First-principles data

NiAs-type RhBi (at: M) was studied in r2SCAN, harmonic, where its frequency of the lowest-lying optic mode at the Brillouin-zone centre (r²SCAN, imaginary taken as negative) equals 98 cm⁻¹, its highest Γ-point phonon frequency without LO-TO splitting (r2SCAN) equals 198 cm⁻¹, its lowest r2SCAN phonon frequency at zone-boundary points q = G/2 (negative if imaginary) equals -19 cm⁻¹, its largest-magnitude imaginary frequency in the r2SCAN phonon spectrum (shown as negative, 0 if none) equals -19 cm⁻¹, its highest lattice vibrational frequency from the r2SCAN meta-GGA equals 201 cm⁻¹ and its frequency of the lowest phonon branch at M calculated with the r²SCAN functional (negative values denote imaginary frequencies) equals -19 cm⁻¹.